Within r2SCAN+rVV10 on r2SCAN geometries, one impact of a neutral 50 eV Ar atom on CH3-terminated Si(111) (along the surface normal, aiming point 0.1 Å from the uppermost Si atom, trajectory missing H 2.3 Å above the top by 0.96 Å and H 2.3 Å above the top by 0.99 Å, 0 K slab, at the instant of maximum force on the projectile) (remark: not checked against measurements; one trajectory, not a mean) is found to have a relative potential energy (reference: substrate at rest, projectile far from the surface) of 12.77 eV. Within RPBE on r2SCAN geometries, one impact of a neutral 50 eV Ar atom on pristine W(110) (θi = 55° from the normal, impact parameters b1 = 1.26 Å and b2 = 1.01 Å (both top-layer W), Ts = 0 K, at F_max on the projectile) (remark: not checked against measurements; one trajectory, not a mean) is found to have a relative potential energy (reference: substrate at rest, projectile far from the surface) of 18.21 eV. Within r2SCAN, one impact of a neutral 25 eV N atom on reconstructed bare β-Si3N4(0001) (incidence along the surface normal, lateral distance 1.78 Å to the N atom 0.8 Å below the top and 0.46 Å to the Si atom 1.9 Å below the top, slab temperature 0 K, at peak projectile force) (remark: not checked against measurements; one trajectory, not a mean) is found to have a relative potential energy (reference: substrate at rest, projectile far from the surface) of 16.04 eV. Within r2SCAN, one impact of a neutral 25 eV Ne atom on a-SiO2 surface at a free OH coverage of 1.4 per nm² (incidence along the surface normal, lateral distance 0.34 Å to the O atom 0.6 Å below the top and 1.46 Å to the Si atom 1.2 Å below the top, slab temperature 0 K, at peak projectile force) (remark: not checked against measurements; one trajectory, not a mean; a learned potential made the glass) is found to have a relative potential energy (reference: substrate at rest, projectile far from the surface) of 11.56 eV. Within r2SCAN, one impact of a neutral 50 eV Ar atom on pristine TiN(100) (incident at 30° from the normal, on a line that passes 0.06 Å from N at the top and 1.98 Å from Ti 0.2 Å below the top, slab at 0 K, at the moment of the greatest force on the projectile) (remark: not checked against measurements; one trajectory, not a mean) is found to have a relative potential energy (reference: substrate at rest, projectile far from the surface) of 18.48 eV.